Calculated properties

## a-Si<sub>3</sub>N<sub>4</sub> slab terminated by NH<sub>2</sub> (4.3 nm⁻²) and NH (4.3 nm⁻²), (cyclopentadienyl)tris(dimethylamido)hafnium adsorbed on a full inhibitor layer of 1,2,4-triazole (bound by triazole + NH2* → C2H2N3* + NH3; 3.4 per nm²), less one molecule per cell,, at a gas pressure of 10 Pa, in a 1.16 nm² simulation cell
transition-state theory on optB88-vdW//r²SCAN+rVV10 results
remark: not checked against measurements; one patch of a glass that a learned potential made; the slab has a lower form; with estimated vibrations
common logarithm of the fraction of sites occupied by the intact molecule at equilibrium at 250 °C, disregarding reactions: -2.4

## GaInO<sub>4</sub>Zn in P2/m, #10, magnesium incorporated on the zinc sublattice neighboring a zinc vacancy defect, row-ordered Ga/Zn, q = -1, S = 1/2, approximately C1 symmetry
r²SCAN on HSE06 geometries results
remark: this charge is never the stable one
total spin-up minus spin-down population of the Ga atoms: -0.01 electrons
total spin-up minus spin-down population of the In atoms: 0.00 electrons
total spin-up minus spin-down population of the Mg atoms: 0.00 electrons
total spin-up minus spin-down population of the O atoms: 1.00 electrons
total spin-up minus spin-down population of the Zn atoms: 0.02 electrons

## amorphous indium gallium zinc oxide with an atomic ratio of In:Ga:Zn = 1:4:1, H atom (neighbours Zn at 1.74 Å (which has 4 O), Zn at 1.76 Å (4 O); nearest O at 2.28 and 2.42 Å) with the most spin in its sphere at interstitial H (charge 0; as H on metal; nearest metals Zn at 1.7 Å, Zn at 1.8 Å, Ga at 2.9 Å, Ga at 3.0 Å and In at 3.1 Å)
r2SCAN results
remark: a learned potential made the glass; the structure isn't a minimum in HSE06; this form is never the stable one in HSE06
¹H isotropic hyperfine coupling constant: 767 MHz
principal ¹H hyperfine coupling constant of least magnitude: 765 MHz
intermediate-magnitude principal value of the ¹H hyperfine tensor: 767 MHz
strongest principal hyperfine coupling to the hydrogen-1 nucleus: 768 MHz

## Hf<sub>2</sub>Si in I4/mcm, #140, hafnium vacancy defect
RPBE results
remark: the same calculation in r2SCAN missed its lab check on diffusion in compounds
E<sub>m</sub> in the basal plane: 1.72 eV
basal-plane diffusion activation energy Q, E<sub>f</sub> + E<sub>m</sub>, stoichiometric composition at 300 °C: 5.35 eV
migration energy E<sub>m</sub> (∥ c): 1.72 eV
activation enthalpy for diffusion parallel to c, ΔH<sub>f</sub> + ΔH<sub>m</sub>, at stoichiometry and 300 °C: 5.35 eV

## bare (001) face of TiSi<sub>2</sub> in the C54 structure (Strukturbericht notation), HfCl4 adsorbed on a full inhibitor layer of bis(dimethylamino)dimethylsilane (bound by SiMe2(NMe2)2 → SiC4H12N* + C2H6N*; 1.3 per nm²), less one molecule per cell,, 1.57 nm² supercell
r²SCAN+rVV10 results
remark: the slab has a lower form
minimum interatomic distance between Cl of the adsorbed molecule and Ti of the substrate surface: 2.44 Å
minimum interatomic distance between Hf of the adsorbed molecule and Si of the substrate surface: 2.62 Å
Δz of the precursor's Hf from the undisturbed layer's top heavy atom, positive above it: -1.2 Å
q<sub>Bader</sub> of the adsorbed molecule: -0.91 e

## the gas-phase dissociative electron attachment e⁻ + Al(vinyl) → Al⁻ + C2H3
ωB97M-V//ωB97X-D3(BJ) results
remark: not checked against measurements
thermochemical threshold at 0 K: 3.17 eV

## gas-phase reaction Ni(tmeda)Cl2 → Ni(CH3N(CH2)CH2CH2N(CH3)CH3)Cl + HCl, tmeda: tetramethylethylenediamine
ωB97M-V//PBE0-D3(BJ) results
remark: this method missed its lab check on main-group barriers; the saddle lies below the separated products; a bond opens before this saddle, over an unknown barrier
activation enthalpy ΔH‡ at 298 K, one step: 220.7 kJ/mol

## ZrO<sub>2</sub> in the polar orthorhombic Pca2_1 phase, coherently strained (111) film, -3% biaxial, single ferroelectric domain, 1-axis long, 3-axis parallel to the fluorite-referenced polarization
r2SCAN results
remark: not checked against measurements
piezoelectric modulus e<sub>33</sub>: -2.42 C/m2
piezoelectric modulus e<sub>31</sub>: -1.33 C/m2
piezoelectric modulus e<sub>32</sub>: -2.28 C/m2
piezoelectric modulus e<sub>15</sub>: -0.16 C/m2
piezoelectric modulus e<sub>24</sub>: 0.81 C/m2

## the reaction Ti(N(CH3)2)2N* + H* → Ti(N(CH3)2)N* + HN(CH3)2* on N/Ti-terminated TiN(100)
harmonic transition-state theory on r²SCAN+rVV10//rev-vdW-DF2 results
remark: the same calculation in rev-vdW-DF2 missed its lab check on barriers; the saddle is only one stage's, and another may be higher; DFT didn't follow the whole path
lg(k<sub>f</sub>/s⁻¹) at 200 °C, site-normalised, unit coverages: -6.6
lg(k<sub>f</sub>/s⁻¹) at 300 °C, site-normalised, unit coverages: -3.1
lg(k<sub>f</sub>/s⁻¹) at 400 °C, site-normalised, unit coverages: -0.6
log10 of the reverse rate coefficient in s⁻¹ per surface site at 300 °C, for unit coverages of the reacting species: 7.7

## free pair of neutral aluminum and yttrium atoms, classical trajectories on the repulsive branch of the lowest potential curve found, at the stated c.m. energy
scalar-relativistic PBE0 results
remark: not checked against measurements
σ<sub>MT</sub>(E = 100 eV): 3.89 Å²
σ<sub>MT</sub>(E = 300 eV): 2.16 Å²
σ<sub>MT</sub>(E = 1000 eV): 1.03 Å²
σ<sub>MT</sub>(E = 3000 eV): 0.481 Å²

## OH-terminated amorphous SiO<sub>2</sub> (4.1 OH nm⁻²), HfCl4 adsorbed on a full inhibitor layer of trimethoxy(phenyl)silane (bound by SiPh(OMe)3 + H* → SiC8H11O2* + CH4O; 2.1 per nm²), at a gas pressure of 10 Pa, in a 1.45 nm² simulation cell
transition-state theory on rev-vdW-DF2//r²SCAN+rVV10 results
remark: not checked against measurements; one patch of a glass that a learned potential made; the slab has a lower form; with estimated vibrations
common logarithm of the fraction of sites occupied by the intact molecule at equilibrium at 250 °C, disregarding reactions: -4.4

## Mo/N-terminated β-Mo<sub>2</sub>N(001) with adsorbed Mo(OH)N
RPBE//rev-vdW-DF2 results
remark: the same calculation in rev-vdW-DF2 missed its lab check
formation energy w.r.t. Mo(s) + NH<sub>3</sub>(g) + H<sub>2</sub>O(g) + H<sub>2</sub>(g): 0.15 eV

## gas-phase reaction PtF2 → PtF + F
r²SCAN-D4//PBE0-D3(BJ) results
remark: not checked against measurements; spin-orbit coupling is treated only roughly; the program warned about an electronic state
bond-breaking enthalpy at 298 K: 481.7 kJ/mol

## tetragonal P4mm BaTiO<sub>3</sub>(001) slab between two Ir-terminated IrAl(001) contacts held at the same potential, 16 cation planes thick, ending in TiO2 below and BaO above, CsCl-type IrAl strained to fit the film, abrupt single-domain model, polarized away from the top interface
r²SCAN+rVV10 results
remark: not checked against measurements; the electrode is strained by up to 6.2%; carriers spilled into the film in r2SCAN+rVV10, so barriers and fields reflect a pinned band edge, not the interface
out-of-plane electric field in the film (negative when opposite to the polarization): 0.3 MV/cm

## gas-phase dissociative ionization e⁻ + GeMe(SiH3) → Ge(SiH3)⁺ + CH3 + 2 e⁻
ωB97M-V//ωB97X-D3(BJ) results
remark: not checked against measurements
thermochemical threshold at 0 K: 10.09 eV

## Mo(CO)6* dissociation into Mo(CO)5* and CO* on O-precovered Mo(110) (4.6 O/nm²), in-plane cell area 1.75 nm²
rev-vdW-DF2 results
Mo-C separation at the saddle point for the dissociating bond: 2.79 Å
magnitude of the imaginary frequency at the transition state in the rigid-slab approximation: 44 cm^-1
Q<sub>ads</sub>^TS (Bader, net): -2.80 e
ZPE correction to the forward barrier: -0.01 eV